Calculated properties

| compound | symmetry | method | result |
|---|---|---|---|
| vendidaite (Al₂(SO₄)(OH)₃Cl·6H₂O) | - | r²SCAN+rVV10 | distance to the next valence band 0.00 eV |
| La₄Ti₅Si₄O₂₂ | C2/m, No. 12 | r²SCAN+U | elastic constant (C11) 234 GPa; elastic constant (C12) 112 GPa; elastic constant (C13) 116 GPa; elastic constant (C22) 242 GPa; elastic constant (C23) 91.9 GPa; elastic constant (C33) 290 GPa |
| Pr2MgPdO6 | P21/c | r2SCAN | nearest neighbours (Pd–O) 2.00 Å; nearest neighbours (Mg–O) 2.04 Å; nearest neighbours (Pr–O) 2.39 Å |
| Fr5CuO2Te | P4/mmm | r²SCAN+rVV10 | quadrupole coupling size (O) 3.51 MHz; highest NQR line (O) 1.05 MHz; field gradient Vzz (Te) -0.162 ×10²¹ V/m²; field gradient's asymmetry (Te) 0.00 |
| CsSc₃(SeO₃)₂F₆ | P3̄m1, No. 164 | HSE06 | calculated least direct gap 6.12 eV; calculated band gap with spin-orbit coupling 6.05 eV |
| Cu₂InSe₂S | Cc, No. 9 | r2SCAN | states at the Fermi level 0.48 per eV per atom |
| BaZn₂As₂ | P3̄m1, No. 164 | r2SCAN | electrons per atom (filled shells, As 4p) 4.8; band centre from the valence band top (filled shells, As 4p) -2.46 eV |
| KPb(CO₃)₂ | C2/c, No. 15 | r2SCAN | electrons per atom (filled shells, C 2p) 1.4; band centre from the Fermi level (filled shells, C 2p) -6.57 eV; electrons per atom (filled shells, O 2p) 4.7; band centre from the Fermi level (filled shells, O 2p) -3.87 eV |
| Ca₂MgAu₂Ga₃ | Cm, No. 8 | r2SCAN | width of hyperbolic range 0.00 eV; mean interband ε2 from 800 to 2500 nm 34 |
| BaCaPBr | R3m | r²SCAN+rVV10 shifted to the HSE06 gap | calculated onset above band gap 0.16 eV; onset of direct absorption at 10 per μm 2.57 eV; direct absorption at 589 nm 0.00 per μm; efficiency of an ideal solar cell 0.5 μm thick by direct absorption 16.3 % |
| ScCo₅P₂ | Immm, No. 71 | r2SCAN | resistivity times mean free path along worst axis 24.7 ×10⁻¹⁶ Ω m² |
| LaNi₃Si₂ | P6₃/mmc, No. 194 | r2SCAN | unscreened plasma energy of free electrons 4.68 eV; least unscreened plasma energy over polarisations 3.57 eV; lowest plasmon 15.50 eV; sunlight absorbed by an opaque piece 42 %; daylight through a 10 nm film 32 %; width of hyperbolic range 0.00 eV |